- Mn2PdGa8 [P4/mmm, No. 123]: r2SCAN shear modulus of elasticity 53 GPa, E 132 GPa